{"compound": "uncovered TiN(100) compared with amorphous SiO₂ having an OH density of 4.1 nm⁻²", "system": "initial uptake of MoCl5 after the inhibitor (dimethylamino)trimethylsilane (100 Pa; a layer with a one-molecule gap in each cell wherever it stays), precursor at 10 Pa", "method": "transition-state theory on r2SCAN+rVV10 (no better than guessing on published processes)", "remark": "this method missed its lab check on sticking probabilities; first steps on ideal surfaces, not a film's selectivity; one patch of a glass that a learned potential made; the slab has a lower form; this approach missed its lab check on selectivity", "log10 of the uptake rate ratio, TiN(100) versus SiO₂, 250 °C": 6.2}